First-principles data

Cu (space group No. 225), Ca_Cu at the (111) intrinsic stacking fault by RPBE on r²SCAN geometries (remark: not checked against measurements) → segregation energy (on the site nearest the fault plane, negative if bound) -0.068 eV
AlN (space group P63mc), Si on Al's site at the I2 stacking fault on (0001), charge +1 by HSE06 on r²SCAN geometries (remark: not checked against measurements) → segregation energy (on the site nearest the fault plane, negative if bound, from the side of the polar fault on which the guest's energy is lower) 0.285 eV, segregation energy (on the lowest site near the fault, negative if bound, from the side of the polar fault on which the guest's energy is lower) 0.005 eV
CdTe (space group No. 216), Be_Cd at the (111) intrinsic stacking fault, charge state 0 by HSE06 on r²SCAN geometries (remark: not checked against measurements) → segregation energy (on the site nearest the fault plane, negative if bound) 0.019 eV, segregation energy (on the lowest site near the fault, negative if bound) 0.000 eV
Ta (space group No. 229), Ti substituting for Ta at the (112) coherent twin boundary, translated along the interface relative to the ideal geometry by r²SCAN (remark: not checked against measurements) → segregation energy (on the site nearest the fault plane, negative if bound) -0.111 eV
SiC (space group No. 216), S substituting for Si at the (110) antiphase boundary, after a lateral shift from the ideal structure, charge state 0 by HSE06 on r²SCAN geometries (remark: not checked against measurements) → segregation energy (on the site nearest the fault plane, negative if bound) -1.886 eV
Ge (space group Fd-3m), Tl on Ge's site at the coherent twin boundary on (111), charge -1 by HSE06 on r²SCAN geometries (VASP) (remark: not checked against measurements) → segregation energy (on the site nearest the fault plane, negative if bound) -0.031 eV
Si (space group Fd-3m), interstitial Pt at the extrinsic stacking fault on (111), charge 0 by PBEsol on rescaled r²SCAN geometries (VASP) (remark: not checked against measurements) → segregation energy (on the lowest site in or beside the fault, negative if bound) -0.184 eV
GaSb (space group No. 216), interstitial copper at an intrinsic stacking fault on the (111) plane, charge state +1 by HSE06 on r²SCAN geometries (remark: not checked against measurements) → segregation energy (on the lowest site in the fault, negative if bound, from the side of the polar fault on which the guest's energy is lower) -0.066 eV